| crystal | symmetry | case | functional | defect formation energy at mid-gap under the most favorable growth conditions [eV] |
|---|---|---|---|---|
| CaBiS2F | P4/nmm | interstitial H | the study of a defect (r2SCAN+rVV10, against HSE06's band edges) | 0.67 |